First-principles data

formula  case  theory  remark  average bond length for the stretching mode [Å]  Cartesian force constant of the bonded pair projected onto the bond axis [eV/Å²]
Q³ α-cristobalite SiO<sub>2</sub>(101) surface (4.9 SiOH nm⁻²)  band of the Hf-O stretch of O bonded to Hf and Si (mixed with the Hf-O stretch of OH bonded to Hf; one mode per cell) at the reacting site after the step Hf-O-H* + SiH(NMe2)3 → Hf-O-SiH(NMe2)2* + HNMe2 (earlier: HfCl4 binds at O-H and loses Cl as HCl, then H2O replaces the grafted group's Cl with OH, releasing HCl (three times)), 1.6 nm² surface cell  r2SCAN+rVV10  the product may have lower forms  2.060  10.3